| compound | symmetry | functional | modulus of elasticity in shear [GPa] | Young's modulus E [GPa] |
|---|---|---|---|---|
| CaCuMg14O16 | Pmmm | r2SCAN+U+rVV10 | 122 | 295 |
| SrHf20S12 | P2/m | r2SCAN meta-GGA | 71 | 176 |
| Hf2ON2 | P1 | r2SCAN meta-GGA | 108 | 280 |
| Fe2Ag3B | P21/m | r2SCAN meta-GGA | 41 | 110 |
| PrWN3 | R3c | r2SCAN meta-GGA | 61 | 165 |
| Ba5Ru9O28 | P1 | r2SCAN meta-GGA | 32 | 86 |
| TiRu4Ga5 | P-3m1 | r2SCAN meta-GGA | 48 | 130 |
| CdIn15O24 | P2/c | r2SCAN meta-GGA | 61 | 163 |
| Ba2In2O5 (barium indate) | Pbam | r2SCAN+U | 39 | 103 |
| CsAlAs2Se5 | P1 | r2SCAN meta-GGA | 5 | 13 |
| ErMgAu | P-62m | r2SCAN meta-GGA | 24 | 67 |
| Mn3As4 | C2/m | r2SCAN meta-GGA | 36 | 89 |